Formula  Symmetry  Theory  Heat of formation [eV/atom]
trigonal VTiHfN3  P3m1, No. 156  DFT-LDA  -1.9